{"compound": "Ba2N6BrCl", "space_group": "Pm", "method": "PBEsol", "direction-averaged hole mass m_h (harmonic mean) [m_0]": 4.947, "median optical transition energy E_med [eV]": 7.483, "mixing energy relative to BaN3Cl and BaN3Br in the P21/m structure [meV atom⁻¹]": 4.060}
{"compound": "monoclinic Mg2S3Se2TeZn4", "space_group": "Cm", "method": "r2SCAN", "direction-averaged hole mass m_h (harmonic mean) [m_0]": 0.405, "mixing energy relative to Mg2Zn4Se5Te and Mg2Zn4S5Te in the Cm structure [meV atom⁻¹]": -2.229}
{"compound": "monoclinic S4TeZr", "space_group": "P2/m", "method": "r²SCAN+D3(BJ)", "direction-averaged hole mass m_h (harmonic mean) [m_0]": 0.215}
{"compound": "InGaSe2", "space_group": "P3m1", "system": "sheet, 3 layers", "method": "rev-vdW-DF2", "direction-averaged hole mass m_h (harmonic mean) [m_0]": 1.692}
{"compound": "Ag3Sc2AlO6", "space_group": "C2/m", "method": "PBEsol", "remark": "doubtful", "direction-averaged hole mass m_h (harmonic mean) [m_0]": 2.110}
{"compound": "tetragonal BaOSSr", "space_group": "I-4m2", "method": "SG4", "remark": "doubtful", "direction-averaged hole mass m_h (harmonic mean) [m_0]": 0.700}
{"compound": "rhombohedral At2Cd", "space_group": "R-3m", "system": "two-dimensional crystal, 3 layers", "method": "LAK", "direction-averaged hole mass m_h (harmonic mean) [m_0]": 0.545}
{"compound": "monoclinic GaInSe3", "space_group": "C2/m", "method": "r²SCAN+D3(BJ)", "direction-averaged hole mass m_h (harmonic mean) [m_0]": 0.866}
{"compound": "monoclinic Cd2Hg3MgS8Zn2", "space_group": "C2", "method": "r2SCAN", "direction-averaged hole mass m_h (harmonic mean) [m_0]": 0.376, "mixing energy relative to CdHg2ZnS4 and CdMg2ZnS4 in the C2 structure [meV atom⁻¹]": -0.064}
{"compound": "orthorhombic Ge2I8K3Rb", "space_group": "Amm2", "method": "PBEsol", "remark": "doubtful: it relaxed to a cell whose proportions differ from the given one's by over 8%", "direction-averaged hole mass m_h (harmonic mean) [m_0]": 0.110, "mixing energy relative to Rb2GeI4 and K2GeI4 in the I4/mmm structure [meV atom⁻¹]": 0.521}
{"compound": "InAl5Se5S", "space_group": "Cm", "method": "LDA", "direction-averaged hole mass m_h (harmonic mean) [m_0]": 0.408}
{"compound": "monoclinic Mo3S10W2", "space_group": "Cm", "method": "r²SCAN+D3(BJ)", "direction-averaged hole mass m_h (harmonic mean) [m_0]": 0.684}
{"compound": "monoclinic Cd2Cs2OSe2", "space_group": "C2/m", "method": "r2SCAN", "direction-averaged hole mass m_h (harmonic mean) [m_0]": 0.750}
{"compound": "trigonal SiTe3Y", "space_group": "P-31m", "system": "two-dimensional crystal, 1 layer", "method": "rVV10", "direction-averaged hole mass m_h (harmonic mean) [m_0]": 0.240}
{"compound": "monoclinic N2Se2Sr5", "space_group": "C2/m", "method": "r²SCAN-L", "direction-averaged hole mass m_h (harmonic mean) [m_0]": 1.772}
{"compound": "BiSbSTe2", "space_group": "Cm", "method": "LDA", "direction-averaged hole mass m_h (harmonic mean) [m_0]": 0.298}